[PBE+D3(BJ)] TlAuCl4 [No. 12] (remark: doubtful): average DOS within approximately ±0.2 eV of the Fermi level = 0.186 states/eV per atom
[LDA (VWN)] CoNi4Cu5 [P-6m2] (remark: doubtful): average DOS within approximately ±0.2 eV of the Fermi level = 1.137 states/eV per atom
[PBE+D3] zinc-blende BiGa [No. 216]: average DOS within approximately ±0.2 eV of the Fermi level = 0.107 states/eV per atom
[LAK] Mg2MnLa [No. 123], at the lattice parameters of LaMnAl2: average DOS within approximately ±0.2 eV of the Fermi level = 0.659 states/eV per atom, mean Fermi velocity ⟨vF⟩ = 4.969 10⁵ m/s, spin polarization near the Fermi level = -2.76 %, maximum local spin moment = 3.646 μB